Computed values

Calculations on a free-standing (001) slab of polar orthorhombic (Pca21) Hf0.5Zr0.5O2 with 6 cation layers (polar axis c, Hf and Zr in alternate planes, in-plane lattice relaxed, with areas as cut, with 1 × (OH⁻ added on the positive face and H⁺ added on the negative face) per 26 Å² cell) with HSE06 on r²SCAN+rVV10 geometries (remark: not checked against measurements; sensitive to the arrangement of H) yield an E_vac(P+ face) − E_vac(P− face) of 0.25 eV.

With HSE06 on r²SCAN+rVV10 geometries, we obtain for a free-standing (001) slab of polar orthorhombic (Pca21) HfO2 with 6 cation layers (polar axis c, with 1 HCl taken up on each face per 26 Å² cell, faces named by its polarization as cut) (remark: not checked against measurements; the film left that phase as it relaxed, and what it became depends on the search; sensitive to the arrangement of H) an E_vac(P+ face) − E_vac(P− face) of 0.57 eV.

With r²SCAN on r²SCAN+rVV10 geometries, we obtain for a free-standing (001) slab of polar orthorhombic (Pca21) ZrO2 with 6 cation layers (polar axis c, with 2 × (OH⁻ added on the positive face and H⁺ added on the negative face) per 27 Å² cell, faces named by its polarization as cut) (remark: not checked against measurements; the film left that phase as it relaxed, and what it became depends on the search; sensitive to the arrangement of H) an E_vac(P+ face) − E_vac(P− face) of 0.00 eV.

With LDA on r²SCAN+rVV10 geometries, we obtain for a free-standing wurtzite (P6_3mc) AlN(0001) slab with 7 cation layers (2×2 cell, with 3 × (OH⁻ added on the positive face and H⁺ added on the negative face) per 33 Å² cell) (remark: not checked against measurements; sensitive to the arrangement of H) an E_vac(P+ face) − E_vac(P− face) of 1.81 eV.

With r²SCAN on r²SCAN+rVV10 geometries, we obtain for a free-standing wurtzite (P6_3mc) GaN(0001) slab with 10 cation layers (bare) (remark: not checked against measurements; the relaxation didn't fully converge; unsure, as the film's gap is nearly or fully closed in r2SCAN+rVV10) an E_vac(P+ face) − E_vac(P− face) of -1.58 eV.